SrNi3 in No. 166 was studied in PBEsol, where its density equals 6.226 g/cm^3, its mean NN distance equals 2.452 Å, its cell length a equals 4.017 Å, its lattice constant c equals 15.10 Å and its avg. NN distance at the Sr site (2 neighbors) equals 2.797 Å. Ba2InO3Cl in No. 129 was studied in HSE06, where its computed min. direct gap equals 4.099 eV. ScGaAlN3 in No. 44 (under uniaxial strain of -1.5% in the [010] direction) was studied in PBEsol (remark: without LO-TO splitting), where its highest phonon wavenumber at q = 0 (without LO–TO splitting) equals 626 cm-1. Within HSE06+D3, Li2H6PtO6 in No. 147 is found to have a computed min. direct gap of 4.627 eV.